Simulation summary

We ran DFT-r2SCAN on a (100)-oriented surface of Ge2 La1 Ni2 (No. 139) (8.3-Å-thick slab) and found that its surface energy is 1.3 J/m². When a (110)-oriented surface of nickel(IV) oxide (NiO2) (No. 87) (13.3-Å-thick slab) is calculated with DFT-PBEsol, the surface energy is 0.8 J/m².